DFT results

rev-vdW-DF2 gives a parallel heterobilayer of SnS<sub>2</sub> on HfS<sub>2</sub> with AbC AbC stacking (atomic planes listed from the bottom, A/B/C for anions, layers strained to share one in-plane unit cell) (remark: not checked against measurements; sensitive to the choice of valence shells) an interlayer spacing between the facing atomic planes of 2.946 Å.
rev-vdW-DF2 gives a parallel heterobilayer of SnSe<sub>2</sub> on HfSe<sub>2</sub> with AbC AbC stacking (atomic planes listed from the bottom, A/B/C for anions, layers strained to share one in-plane unit cell) (remark: not checked against measurements; sensitive to the choice of valence shells) an interlayer spacing between the facing atomic planes of 3.016 Å.